PBE run on rhombohedral Ge2Si3 (R3m), biaxial ε∥ = -1.2%, (0001) plane finished: average volume per atom = 21.2 Å^3/atom
optB86b-vdW run on V2SSe3 (P3m1), +2% biaxial strain in the (0001) plane finished: net spin moment = 0.28 μB/atom
r2SCAN run on bcc Ag finished: crystal density = 10.27 g cm⁻³, avg. NN distance rNN = 2.830 Å, a-axis lattice constant = 3.268 Å, minimum distance from Ag to any other atom = 2.830 Å; vs observed: Ag (Fm-3m): density = 10.5 g/cm³ (pure)
r2SCAN run on orthorhombic IrGe (Pnma), biaxial ε∥ = -0.5%, (001) plane finished: theoretical Eg = 0.00 eV; vs observed: unstrained IrGe (B13, MnP type, Pnma): band gap = 0 eV (a metal, no gap)
PBEsol run on hexagonal CaAgGe (P-62m) finished: electronic density of states near the Fermi level (within about 0.2 eV) = 0.495 states/eV per atom
rVV10 run on tetragonal Pb2OS (P-4m2) finished: a-axis lattice constant = 4.748 Å, cell parameter along the c axis = 4.194 Å, crystal density = 8.122 g cm⁻³, avg. NN distance rNN = 2.675 Å
PET-MAD-S 1.6 (machine-learned potential) run on TiWCP (R3m) finished: lowest optical phonon frequency at Γ (imaginary shown as negative) = 192.7 cm-1
optB88-vdW run on orthorhombic Co5Rh (Pmm2) finished: electronic density of states near the Fermi level (within about 0.4 eV) = 1.148 states/eV per atom, degree of spin polarisation around EF = -37.63 %, largest on-site spin moment = 1.769 Bohr magnetons